Calculated properties

We ran DFT-r2SCAN on Sc<sub>4</sub>IrIn<sub>3</sub> (P4/mmm) and found that its resistivity times mean free path along worst axis is 33.6 ×10⁻¹⁶ Ω m². When Y<sub>2</sub>Pd<sub>5</sub>Ga (I4mm) is calculated with DFT-r2SCAN, the elastic constant (C11) is 187 GPa, the elastic constant (C12) is 64.6 GPa, the elastic constant (C13) is 75.8 GPa, the elastic constant (C33) is 132 GPa, the elastic constant (C44) is 31.0 GPa and the elastic constant (C66) is 23.3 GPa. We ran r2SCAN+rVV10 on LiBaBiS<sub>3</sub> (P2<sub>1</sub>/m) and found that its energy above hull is 25 meV/atom, its cohesive energy is 4.01 eV/atom, its density is 4.90 g/cm³ and its formation energy with spin-orbit coupling is -1.344 eV/atom. We ran DFT-r2SCAN on LaPtAl<sub>4</sub> (Cmcm) (remark: metallic, and in good metals electrons carry most of the heat) and found that its electronic thermal conductivity by Wiedemann Franz at 300 K is 28 W/(m K), its bulk over shear modulus is 1.55, its longitudinal sound speed is 5.20 km/s, its transverse sound speed is 3.06 km/s, its mean sound speed is 3.40 km/s, its Debye temperature is 375 K and its minimum lattice thermal conductivity is 0.87 W/(m K). When Ra3Ti3O8 (P-1) is calculated with r2SCAN+U, the mean electron effective mass is 1.40 m_e. When Cr<sub>3</sub>Se<sub>3</sub>S (Cm) is calculated with DFT-r2SCAN, the elastic constant (C46) is -7.9 GPa. When YCr<sub>2</sub>Fe<sub>10</sub> (Immm) is calculated with DFT-r2SCAN, the log moment slope with log volume is 0.95 and the hydrostatic bulk modulus is 131 GPa. We ran DFT-r2SCAN on spinel ZnGa<sub>2</sub>O<sub>4</sub> and found that its field gradient's asymmetry (O) is 0.00, its quadrupole coupling size (O) is 0.836 MHz and its highest NQR line (O) is 0.251 MHz. We ran r2SCAN+U+rVV10 on Li2CaMnI6 (R3) and found that its mean electron effective mass is 3.00 m_e. We ran DFT-r2SCAN on Ca<sub>3</sub>Au<sub>4</sub>Zn<sub>2</sub>In<sub>2</sub> (P-3m1) and found that its interband ε2 (0.5 eV) is 58, its interband ε2 (0.75 eV) is 50, its interband ε2 (1 eV) is 30, its interband ε2 (1.25 eV) is 14, its interband ε2 (1.5 eV) is 17 and its interband ε2 (2 eV) is 15. When NaTlTcBr6 (P-31c) is calculated with r2SCAN+rVV10, the formation energy is -0.91 eV/atom. When Sc2Hf3TiN6 (C2/m) is calculated with DFT-r2SCAN, the mean Bader charge (Sc) is 1.78 e, the mean Bader charge (Hf) is 2.15 e, the mean Bader charge (Ti) is 1.72 e and the mean Bader charge (N) is -1.96 e. We ran DFT-r2SCAN on Hf<sub>2</sub>VRu<sub>5</sub>B<sub>2</sub> (P4/mbm) and found that its colour CIELAB (L*) is 80, its colour CIELAB (a*) is 1, its colour CIELAB (b*) is 0.00 and its colour CIELAB (C*) is 1. We ran DFT-r2SCAN on Ca<sub>2</sub>Mn<sub>3</sub>CuGe<sub>4</sub> (P-4m2) and found that its states at the Fermi level per eV per atom of its element (Ca 3d) is 0.15, its states at the Fermi level per eV per atom of its element (Mn 3d) is 0.34, its states at the Fermi level per eV per atom of its element (Cu 3d) is 0.093, its states at the Fermi level per eV per atom of its element (Ge 4s) is 0.018 and its states at the Fermi level per eV per atom of its element (Ge 4p) is 0.20. When SrFeNiP<sub>2</sub> (I-4m2) is calculated with DFT-r2SCAN, the volume is 17.2 Å³/atom. We ran DFT-r2SCAN on Ba<sub>2</sub>Pt<sub>4</sub>ZnGa<sub>3</sub> (P-4m2) and found that its shear modulus is 18.2 GPa, its Young's modulus is 51.4 GPa, its Poisson ratio is 0.41, its density is 10.6 g/cm³, its hydrostatic bulk modulus is 92.4 GPa and its universal anisotropy index is 5.9. We ran r2SCAN+rVV10 on Cd3ZnBr8 (R-3m) and found that its distance to the next valence band is 0.00 eV. We ran r2SCAN+rVV10 on LuMnInSe3 (Cmcm) and found that its energy above hull is 64 meV/atom, its cohesive energy is 4.36 eV/atom and its density is 6.30 g/cm³. We ran DFT-r2SCAN on Ti<sub>6</sub>InSb (Amm2) and found that its elastic constant (C11) is 216 GPa, its elastic constant (C12) is 77.5 GPa, its elastic constant (C13) is 60.1 GPa, its elastic constant (C22) is 173 GPa, its elastic constant (C23) is 82.2 GPa and its elastic constant (C33) is 195 GPa. We ran r2SCAN+rVV10 on NH<sub>4</sub>CH<sub>2</sub>NS<sub>2</sub> (Pca2<sub>1</sub>) and found that its mean Bader basin volume (C) is 8.7 Å³, its mean Bader basin volume (H) is 3.0 Å³, its mean Bader basin volume (N) is 15.8 Å³ and its mean Bader basin volume (S) is 30.0 Å³. We ran DFT-r2SCAN on Ir<sub>2</sub>InB<sub>2</sub> (Fddd) and found that its resistivity times mean free path along worst axis is 33.2 ×10⁻¹⁶ Ω m². We ran DFT-r2SCAN on Cu4AuZn (P21/m) and found that its reflectance (450 nm) is 61 %, its reflectance (550 nm) is 72 %, its reflectance (633 nm) is 80 % and its reflectance (650 nm) is 82 %. We ran DFT-r2SCAN on La2NiCu3As4 (P-4m2) and found that its field gradient Vzz (La) is -1.01 ×10²¹ V/m², its field gradient's asymmetry (La) is 0.46, its quadrupole coupling size (La) is 5.03 MHz, its highest NQR line (La) is 1.05 MHz, its field gradient Vzz (Ni) is 0.66 ×10²¹ V/m² and its field gradient's asymmetry (Ni) is 0.00. When Mg<sub>4</sub>AgGa<sub>3</sub> (Pmma) is calculated with DFT-r2SCAN, the resistivity times mean free path along worst axis is 12.4 ×10⁻¹⁶ Ω m².